intermetallic CrBe (space group P4/mmm, No. 123) was studied in PBE, where its magnetization M equals 0.00 μ_B/atom.

Within r2SCAN+D4, the thorium zirconium iridium antimonide ThZrIr2Sb2 (space group I-42d, No. 122) is found to have a magnetization M of 0.00 μ_B/atom.

Within r2SCAN, the rhenium zinc aluminum silicide Re2ZnAl2Si (space group P4mm, No. 99) is found to have a magnetization M of 0.00 μ_B/atom.

Within r2SCAN+D4, Cu2ICl (space group P4/nmm, No. 129) is found to have a magnetization M of 0.00 μ_B/atom.

Within r2SCAN, the lithium aluminum tungsten oxide LiAlW2O8 (space group C2/c, No. 15) is found to have a magnetization M of 0.00 μ_B/atom.

Within r2SCAN, Cu3NbTe2S2 (space group Cmm2) is found to have a magnetization M of 0.00 μ_B/atom.

the sodium cadmium sulfide Na2CdS2 (space group Ibam, No. 72) was studied in r2SCAN, where its magnetization M equals 0.00 μ_B/atom.

the zinc hafnium titanium nitride Zn2HfTiN4 (space group Pmc2_1, No. 26) was studied in HSE06+D3, where its magnetization M equals 0.00 μ_B/atom.

Within HSE06, the barium magnesium bismuth antimonide Ba3Mg6Bi5Sb (space group P31m, No. 157) is found to have a magnetization M of 0.00 μ_B/atom.

the hafnium selenide Hf2Se (space group C2/m, No. 12) was studied in r2SCAN+rVV10, where its magnetization M equals 0.00 μ_B/atom.

Within r2SCAN, KNa3Th2P4 (space group P-3m1) is found to have a magnetization M of 0.00 μ_B/atom.

Within r2SCAN+rVV10, AlThCN (space group Cmcm, No. 63) is found to have a magnetization M of 0.00 μ_B/atom.

Within r2SCAN+rVV10, the barium aluminum silicide Ba3Al2Si2 (space group Immm, No. 71) is found to have a magnetization M of 0.00 μ_B/atom.

Tl3SbTeS2 (space group P2_12_12_1, No. 19) was studied in HSE06+D3, where its magnetization M equals 0.00 μ_B/atom.

Within r2SCAN, intermetallic EuNiIn2 (space group Cmcm, No. 63) is found to have a magnetization M of 1.77 μ_B/atom.

Within r2SCAN, the copper scandium selenide CuScSe2 (space group P6_3mc, No. 186) is found to have a magnetization M of 0.00 μ_B/atom.

the rubidium bismuth scandium oxide RbBiSc2O6 (space group R-3, No. 148) was studied in r2SCAN, where its magnetization M equals 0.00 μ_B/atom.

Within r2SCAN+rVV10, monoclinic YNa3Cl6 (space group P2_1/c, No. 14) is found to have a magnetization M of 0.00 μ_B/atom.

Bi2O2Te (space group I4/mmm, No. 139) was studied in r2SCAN+rVV10, where its magnetization M equals 0.00 μ_B/atom.

Within PBE, the potassium tungsten phosphide KW4P5 (space group P6_3/mmc, No. 194) is found to have a magnetization M of 0.00 μ_B/atom.

the thorium copper silicide ThCu2Si2 (space group I4/mmm, No. 139) was studied in r2SCAN+rVV10, where its magnetization M equals 0.00 μ_B/atom.

MgLi2GeSe4 (space group Pmn2_1, No. 31) was studied in r2SCAN+rVV10, where its magnetization M equals 0.00 μ_B/atom.

TaO5As (space group Pnma, No. 62) was studied in r2SCAN, where its magnetization M equals 0.00 μ_B/atom.

Within r2SCAN+U, the cadmium nickel oxide CdNiO3 (space group R-3, No. 148) is found to have a magnetization M of 0.00 μ_B/atom.